First-principles data

With DFT-r2SCAN, we obtain for Ta2Cu [I4/mcm] a density of electronic states at εF of 0.62 per eV per atom.
Calculations on Fe2I8Ni [C2/m] with r2SCAN+U+rVV10 yield an EFG tensor eigenvalue Vzz for Ni of 1.27 ×10²¹ V/m², a nickel electric field gradient (EFG) asymmetry parameter of 0.13, an unsigned quadrupole coupling constant (QCC) of Ni of 4.96 MHz, a max. NQR freq. (Ni) of 2.49 MHz, an EFG tensor eigenvalue Vzz for Fe of -3.35 ×10²¹ V/m² and an iron electric field gradient (EFG) asymmetry parameter of 0.84.
With DFT-r2SCAN, we obtain for P3Pt4Y2 [I-4m2] an unscreened free-electron (Drude) plasma energy of 2.92 eV, a lowest of the three principal unscreened plasma energies of 1.15 eV, a lowest plasmon energy ħω_pl of 18.57 eV, a solar absorptivity of the opaque material of 52 %, a VLT (10 nm film) of 31 % and a spectral extent of optical hyperbolicity of 0.10 eV.
With DFT-r2SCAN, we obtain for InSn2S3 [Immm] a density of electronic states at εF of 0.22 per eV per atom.